First-principles data

Compound, Space group, Case, Method, Remark, Result
amorphous Ta2O5 with 4.7 OH/nm², -, "reaction O-[C3H9Si]* + MoO2Cl2 → O-MoOCl2(O[C3H9Si])* at a full inhibitor layer of (dimethylamino)trimethylsilane (bound by SiMe3(NMe2) + H* → SiC3H9* + C2H7N; 3.9 per nm²), 1.27 nm² periodic slab model", r2SCAN+rVV10, not checked against measurements; one patch of a glass that a learned potential made; the slab has a lower form, transition-state energy (relative to the separated reactants) 1.87 eV; activation barrier (from the adsorbed state) 2.27 eV; reaction energy (from the separated reactants to the adsorbed products) 0.31 eV
hexagonal La2O3, "P-3m1, no. 164", "chlorine substitutional on oxygen (Cl_{O}), 1a site, nearest neighbours 6 La + 6 O, d_avg = 2.94 Å", r²SCAN, -, "distance from the Cl atom to its nearest neighbour, La (charge +1) 2.92 Å; displacement of the Cl atom from the lattice site (charge +1) 0.00 Å"
Si-doped monoclinic HfO2 (P21/c) with 6.25% of cation sites doped and uncompensated O vacancies on 3.12% of O sites, -, "fully relaxed, single Hf30Si2O62 SQS", r2SCAN+rVV10, not checked against measurements, energy relative to the polar Pca21 phase -58.8 meV per formula unit
the gas-phase dissociative electron attachment e⁻ + Si(O)H(OH) → Si(O)H⁻ + OH, -, -, PBE0-D3(BJ)//ωB97X-D3(BJ), not checked against measurements, thermochemical threshold energy at 0 K 3.34 eV